Simulation summary

orthorhombic HfSn2O6 in Pnnm, gap: HSE06, wavelength: 589, thickness: 500 by PBE with spin-orbit coupling, by independent particles and with the shift to HSE06's gap, where absorption reaches 1 per μm -> threshold energy hν for an absorption coefficient of 1 per μm including the spin-orbit interaction 4.39 eV